Calculated properties

Zn5SeTe4 in Cm, +3% uniaxial strain along [001] by HSE06 => calculated band gap Eg 1.93 eV
orthorhombic Ru₄OsCrTi₆ in Immm, orthorhombic by PET-OMat-S (machine-learned potential) => min. optical phonon freq. at Γ (imag. as negative) 131.9 cm-1
orthorhombic Ge₂SnSiO₈ in Pmmm, orthorhombic by TPSS => conduction-band effective mass 0.25 m_e
hexagonal SnFeU in P6̄2m, hexagonal by PET-OMat-S (machine-learned potential) => incompressibility 120 GPa